Computed values

NaMn3SbO6 (No. 5); r2SCAN+U (remark: the magnetic order is undecided); largest atomic moment 4.22 μB; magnetisation 0.43 T; lead of parallel spins over the best other order -34 meV per magnetic atom
Tl2AgCuF6 (No. 225); r2SCANh; largest atomic moment 1.18 μB; magnetisation 0.00 T; lead of parallel spins over the best other order -31 meV per magnetic atom